DFT results

BaCuO6I in P312; DFT (r2SCAN); maximum site-projected spin moment 1.008 Bohr magnetons
tetragonal ordered Mg0.5Zn0.5Sc in P4mm, neutral N_i defect, 32-atom supercell, referenced to the pure elements; mBEEF (remark: doubtful: it includes the strain energy of another functional's geometry); defect formation energy -3.4 eV
tetragonal YInV2O8 in I-4m2, (100) facet, 3.5-Å-thick slab; hybrid DFT (HSE06); calculated band gap 3.8 eV
tetragonal CuAsO4 in I41md, (110) facet, 9.0-Å-thick slab; DFT (r2SCAN); E_surf 0.5 J/m2
rhombohedral ZrTa2WC4 in R3m, (11-20) facet, 7.9-Å-thick slab; DFT (r2SCAN); workfunction 3.8 eV
B-V2O5, Rh_V defect, doped with 12.5% rhodium; DFT (PBEsol); net spin magnetic moment per cell 2 Bohr magnetons; maximum site-projected spin moment 0.697 Bohr magnetons
monoclinic Cs4HCl2Br in P2/m, Rb_Cs defect (next to 2 Br, 3 Cl and 1 H), 1 of 16 replaced; DFT (PBEsol); calculated largest E_g near the Fermi energy 3.222 eV; calculated gap between the highest occupied and lowest unoccupied levels 3.222 eV
LaNiRuGe2 in I-4m2; HISS; calculated band gap 0.0 eV
Sr2CuSi in R3m, (11-20) surface, 8.3 Å film; r²SCAN+SOC; workfunction 2.8 eV
monoclinic Mg2HfGa5 in C2/m, Si_Ga defect (next to 8 Ga and 4 Hf), 1 of 20 replaced; hybrid DFT (HSE06) (remark: doubtful); density of states N(E) averaged over approximately E_F ± 0.4 eV 0.303 states/eV per atom
PbCN2 in Pnma, sheet, 1 layer; TPSS; electron affinity 2.1 eV
orthorhombic CoPd2Ni5 in Immm; DFT (PBEsol); calculated band gap 0.0 eV